r²SCAN gives Ba$_{8}$CaB$_{6}$N$_{12}$ in Pm$\bar{3}$m an electrons per atom (filled shells, Ba 5p) of 6.0, a band centre from the valence band top (filled shells, Ba 5p) of -11.85 eV, an electrons per atom (filled shells, B 2p) of 1.6, a band centre from the valence band top (filled shells, B 2p) of -2.91 eV, an electrons per atom (filled shells, N 2p) of 4.5 and a band centre from the valence band top (filled shells, N 2p) of -2.14 eV. r²SCAN predicts that Ba2AgZn in P4/mmm has a field gradient Vzz (Ba) of -0.26 ×10²¹ V/m², a field gradient's asymmetry (Ba) of 0.14, a quadrupole coupling size (Ba) of 1.47 MHz, a highest NQR line (Ba) of 0.737 MHz, a field gradient Vzz (Ag) of 2.40 ×10²¹ V/m² and a field gradient's asymmetry (Ag) of 0.00.